formula  symmetry  theory  remark  result  measured
BiSbS  #156  r²SCAN+rVV10  -  V/N 29.0 Å³ per atom  -
NiGaO₃  #33  r²SCAN+U  -  maximum atomic magnetic moment μ_max 1.04 μ_B; saturation magnetisation μ_0M_s 0.24 T; ferromagnetic stabilization energy relative to the lowest competing magnetic order 6 meV per magnetic atom  -
SrY2SnTe2  P-3m1  the RPA on formation and cohesion (on r²SCAN's orbitals)  from white Sn  RPA formation energy -1.50 eV atom⁻¹  -
Cs₂SiSb₂(130) surface  #72  DFT (r2SCAN)  -  surface energy σ 0.14 J/m^2  -
Ni6AlSi  P4/mmm  DFT (r2SCAN)  -  V/N 10.7 Å³ per atom  -
VFe3Al4  I4/mmm  DFT (r2SCAN)  -  ρ_calc 5.10 g/cm³; atomization energy per atom 4.34 eV atom⁻¹; density of states at the Fermi energy 0.382 per eV per atom  -
Sr₂Pb₂HoCu₃O₈  #123  hybrid DFT (HSE06)  4f levels left out  calculated direct gap E_g^dir 2.20 eV  -
Ni4Fe2O11  R3m  r²SCAN+U  -  ρ_calc 4.75 g/cm³; E_hull (compound itself excluded from the hull) 174 meV atom⁻¹  -
Cu₄Bi₂O  #2  r²SCAN+rVV10  -  V/N 17.3 Å³ per atom  -
BaMgVF6  C2  r²SCAN+U  -  V/N 15.3 Å³ per atom  -
MnGaB  #47  DFT (r2SCAN)  -  ρ_calc 6.34 g/cm³; E_hull (compound itself excluded from the hull) 86 meV atom⁻¹; density of states at the Fermi energy 0.39 per eV per atom  -
Cu₂MgSiTe₄  #7  r²SCAN+rVV10  -  magnetic moment 0.00 μB per atom  -
Bi₂VTe₅  #123  r²SCAN+rVV10  -  ρ_calc 7.42 g/cm³; E_hull (compound itself excluded from the hull) 241 meV atom⁻¹; atomization energy per atom 2.95 eV atom⁻¹; density of states at the Fermi energy 0.37 per eV per atom  -
Cu₃AlO₆  #12  r²SCAN+U  -  ρ_calc 5.35 g/cm³; E_hull (compound itself excluded from the hull) 124 meV atom⁻¹; density of states at the Fermi energy 0.07 per eV per atom  -
MnFe  #74  DFT (r2SCAN)  -  bulk modulus K 109 GPa  -
NiAlGe₂  #164  DFT (r2SCAN)  -  heat of formation -0.32 eV atom⁻¹  -
Ba₂FeCrO₅  #194  r²SCAN+U  -  calculated direct gap E_g^dir 1.93 eV  -
CaAl₂O₄  #166  DFT (r2SCAN)  -  heat of formation -3.13 eV atom⁻¹  CaAl2O4 (P21/c): formation enthalpy -556.18 kcal/mol (298 K)
HfTe₃  #11  hybrid DFT (HSE06)  -  calculated bandgap energy 0.00 eV  -
RbBC₈(010) surface  #6  r²SCAN+rVV10  may be polar  surface energy σ 0.41 J/m^2  -
CuBeO₂  #115  r²SCAN+U  -  maximum atomic magnetic moment μ_max 0.64 μ_B; saturation magnetisation μ_0M_s 0.00 T; ferromagnetic stabilization energy relative to the lowest competing magnetic order -15 meV per magnetic atom  -
ZrMoGa3  Cmmm  DFT (r2SCAN)  -  V/N 17.0 Å³ per atom  -
PtSc₂S₄  #65  r²SCAN+rVV10  -  ρ_calc 5.15 g/cm³; E_hull (compound itself excluded from the hull) 171 meV atom⁻¹; atomization energy per atom 5.40 eV atom⁻¹; density of states at the Fermi energy 0.21 per eV per atom  -
ZnSiSb₂  #160  r²SCAN+D4  -  heat of formation 0.07 eV atom⁻¹  -